First-principles data

Meep, on r2SCAN predicts that Ag5InSn in C2/c has a wire grid polarizer contrast ratio at 193 nm of 6.2 dB and a transmission of the wire grid at 193 nm of 19 %.